Calculated properties

Crystal  Space group  Functional  Result
Ca7Cu17O24  Pm  r2SCAN  bandgap pressure coefficient αP 18.3 meV/GPa; calculated dE_g/d ln V -1.13 eV; calculated change in the smallest direct energy gap per unit volumetric strain -1.40 eV; logarithmic volume derivative of the magnetic moment 0.01; bulk modulus B 61.7 GPa
FeGaO6Ru  P-31c  r2SCAN+U  elastic modulus c11 347 GPa; elastic modulus c12 160 GPa; elastic modulus c13 127 GPa; elastic modulus c33 245 GPa; elastic modulus c44 92.5 GPa; elastic modulus c15 -4.7 GPa
Cr2RhTe6  P-31m  r2SCAN+rVV10  electric field gradient Vzz at Cr 0.02 ×10²¹ V/m²; electric field gradient Vzz at Rh 0.39 ×10²¹ V/m²; EFG asymmetry (Rh) 0.00; electric field gradient Vzz at Te 15.2 ×10²¹ V/m²; EFG asymmetry (Te) 0.22
CGeTi2  R-3m  r2SCAN  2p-projected electron count per C site in the occupied bands 3.4; occupied C 2p band centre relative to EF -3.86 eV